Simulation summary

Ba2Ca3Sn4 (#14); r²SCAN; E_f -0.78 eV/atom
ZnNiO2 (R-3m); r2SCAN+U; rate of change of the band gap with pressure 25.4 meV/GPa; calculated derivative of the band gap with respect to ln V -5.13 eV; calculated aV (lowest direct gap) -5.25 eV; normalized volume derivative of the magnetic moment, (V/M)(dM/dV) 0.02; bulk modulus (K) 202 GPa
Mg2TiO4 (#55); r2SCAN shifted to the HSE06 gap; index of refraction along a at a wavelength of 589 nm 1.95; b-axis refractive index at 589 nm 2.03; refractive index nc at 589 nm 2.09 [experimental value: Mg2TiO4 (cubic, Fd-3m): refractive index = 1.959 (at 589 nm)]
Al2Si2O7 (#15); r²SCAN; C44 110 GPa; C55 97.8 GPa; C66 78.2 GPa; C15 -4.9 GPa; C25 6.4 GPa; C35 -35.3 GPa